DFT results

With MACE-MPA-0 (machine-learned potential), we obtain for orthorhombic ScWNi (Imma, #74) a bulk modulus B of 150 GPa. With r2SCAN+rVV10, we obtain for triclinic C4H8N2O2Se (P-1, #2) (uniaxial ε_[010] = +3%, ε⊥ = 0) (remark: doubtful) a hole effective mass mh* harmonically averaged over directions of 3.942 m0. Calculations on orthorhombic ZrV5 (Cmmm, #65) with GGA-PBEsol yield a density of electronic states g(E) within roughly 0.2 eV on either side of the Fermi level of 1.724 states/eV per atom. With r²SCAN, we obtain for rhombohedral MgCdZn5O7 (R3m, #160) (remark: doubtful: it includes the strain energy of another functional's geometry) a formation energy per atom of -1.74 eV/atom. With DFT-LDA, we obtain for tetragonal ScCrFe2C (P4/mmm, #123) (remark: without LO-TO splitting) a maximum zone-center phonon frequency (no LO-TO splitting) of 705 cm^-1. With HISS, we obtain for Ta2Pt2AlIn (P-4m2) (remark: doubtful) a hole effective mass mh* harmonically averaged over directions of 0.304 m0. With GGA-PBEsol, we obtain for monoclinic Fe2PtPd4Ni5 (Pm, #6) ((001) biaxial strain, ε = +2.25%) a unit-cell parameter a of 5.382 angstrom, a lattice constant b of 3.693 angstrom, a length of lattice vector c of 8.167 angstrom, a density ρ of 11.08 g/cm^3, an average distance from each atom to its closest neighbor of 2.521 angstrom and a shortest Pd nearest-neighbour distance of 2.545 angstrom. Calculations on orthorhombic TiMnPdCd (Pmmm, #47) ((010) biaxial strain, ε = -0.75%) with r²SCAN (remark: doubtful) yield a density of electronic states g(E) within roughly 0.2 eV on either side of the Fermi level of 0.689 states/eV per atom, a ⟨vF⟩ of 3.589 10⁵ m/s, a spin polarization near the Fermi level of -18.18 % and a largest on-site spin moment of 3.218 μ_B. With PBEsol+DMFT, we obtain for trigonal Hf2NbSe2Te4 (P3m1, #156) ((0001) biaxial strain, ε = +3%) a maximum long-time d-shell magnetic moment in the paramagnetic phase of 0.338 μ_B, a max. d-shell μ_inst of 1.799 μ_B and a quasiparticle mass enhancement of 1.200. Calculations on a sheet of Sn4Se3Te5 with r²SCAN (remark: doubtful) yield a work function Φ of 5.56 eV. With HSE, we obtain for monoclinic CsAgAu2Se2 (C2/m, #12) ((001) biaxial strain, ε = +1.6%) an atomic volume of 35.0 Å³/atom. With PBEsol+DMFT, we obtain for hexagonal NaLaNiCuAs2 (P-6m2, #187) ((0001) biaxial strain, ε = +1.6%) a maximum long-time d-shell magnetic moment in the paramagnetic phase of 0.173 μ_B, a max. d-shell μ_inst of 1.001 μ_B and a quasiparticle mass enhancement of 1.363. Calculations on rhombohedral Ba3NiO4 (R-3c, #167) with PET-OMat-S (machine-learned potential) yield an atomic volume of 19.2 Å³/atom. Calculations on monoclinic SrO4 (strontium superoxide) (C2/c, #15) (+3.6% [100]/[010] shear strain) with r²SCAN yield a density of electronic states g(E) within roughly 0.2 eV on either side of the Fermi level of 1.016 states/eV per atom, an E_strained − E_unstrained of 1.055 meV per atom and a τ_shear of 0.791 GPa. Calculations on monoclinic Cs6H4ClF (C2/m, #12) with HSE yield a computed lowest direct band-gap energy E_dir of 3.846 eV. With AM05, we obtain for trigonal InAl3SbAs3 (P3m1, #156) a hole effective mass mh* harmonically averaged over directions of 0.209 m0. Calculations on monoclinic Ti3Ni3PtP4 (Cm, #8) with r²SCAN yield a CBM effective mass of 1.69 m0. Calculations on PdNi3GeSi3 (R3) (-2% uniaxial strain along [11-20]) with GGA-PBEsol yield a density of electronic states g(E) within roughly 0.2 eV on either side of the Fermi level of 0.357 states/eV per atom, an E_strained − E_unstrained of 1.673 meV per atom and a tension-positive uniaxial stress of -2.200 GPa. Calculations on monoclinic Mo4CoNi3Si4 (Pm, #6) with MACE-MPA-0 (machine-learned potential) yield a Voigt–Reuss–Hill shear modulus of 107.4 GPa, an E_VRH of 280.8 GPa, a ν (Hill average) of 0.307, a longitudinal sound velocity vl (polycrystalline) of 6.875 km s⁻¹, a transverse elastic wave velocity in the polycrystal of 3.630 km s⁻¹ and a Debye temperature derived from elastic moduli of 521.9 K. Calculations on monoclinic InAlNSb (P21/m, #11) with PET-OMat-S (machine-learned potential) yield a bulk modulus B of 52 GPa. With r2SCAN+rVV10, we obtain for trigonal HfSnS2Te2 (P-3m1, #164) ((0001) biaxial strain, ε = -2%) a density of electronic states g(E) within roughly 0.2 eV on either side of the Fermi level of 0.194 states/eV per atom. Calculations on Ge2C (C2221) with GGA-PBEsol yield a Debye temperature derived from elastic moduli of 498.3 K. With GGA-PBEsol, we obtain for tetragonal YCo2As2 (I4/mmm, #139) a density of electronic states g(E) within roughly 0.2 eV on either side of the Fermi level of 0.475 states/eV per atom, a spin polarization near the Fermi level of -10.54 %, a largest on-site spin moment of 0.700 μ_B, a magneto-crystalline anisotropy energy (MAE) per volume (positive values favour an easy axis) of 0.841 MJ/m³ and an orbital magnetic moment of the most magnetic element of 0.044 μ_B. With rVV10, we obtain for trigonal Zr5SSe9 (P3m1, #156) a softest optical mode frequency at q = 0 (negative if unstable) of 14.50 cm^-1. Calculations on hexagonal SrAuAs (P63/mmc, #194) (using the SrAuP cell parameters) with r²SCAN yield a Voigt–Reuss–Hill shear modulus of 44.37 GPa, an E_VRH of 114.1 GPa, an elastic constant C11 of 200.3 GPa, an elastic constant C12 of 98.25 GPa, an elastic constant C13 of 41.92 GPa and an elastic constant C33 of 103.3 GPa. With GFN1-xTB (tight binding), we obtain for rhombohedral B3N2As (R32, #155) (remark: doubtful: it relaxed to a cell whose proportions differ from the given one's by over 8%) an elastic constant C33 of 47.40 GPa, an elastic constant C44 of 3.80 GPa and a ν (Hill average) of 0.270. Calculations on bcc Fe (Im-3m) with DFT-LDA yield a density of electronic states g(E) within roughly 0.2 eV on either side of the Fermi level of 0.957 states/eV per atom, a ⟨vF⟩ of 4.226 10⁵ m/s, a spin polarization near the Fermi level of 41.36 % and a largest on-site spin moment of 2.097 μ_B. Experiment gives it an ordered moment of 2.18 μB (for Fe, net of 3d and 4s parts, neutron diffraction). Calculations on trigonal SrOsFeSe6 (P-31m, #162) with r²SCAN (remark: not the ground state; doubtful: the cells may differ in a second way, such as a distortion that only some of them made, so their differences needn't come from the stated change) yield a largest on-site spin moment of 2.510 μ_B. Calculations on cubic RhCu7 (Fm-3m, #225) with PET-MAD-S 1.6 (machine-learned potential) yield a softest optical mode frequency at q = 0 (negative if unstable) of 89.17 cm^-1. Calculations on monoclinic HfReSe3Te (Pm, #6) with rVV10 yield a density of electronic states g(E) within roughly 0.4 eV on either side of the Fermi level of 0.652 states/eV per atom. With GGA-PBEsol, we obtain for cubic Fr2NiF6 (Fm-3m, #225) (+1.5% biaxial (001) strain at constant perpendicular cell length) a hole effective mass mh* harmonically averaged over directions of 3.370 m0, an E_strained − E_unstrained of 0.201 meV per atom and an average in-plane stress (tensile positive) of 0.605 GPa. With GGA-PBEsol, we obtain for Nb6AlPb (Pm-3) a density of electronic states g(E) within roughly 0.2 eV on either side of the Fermi level of 1.391 states/eV per atom.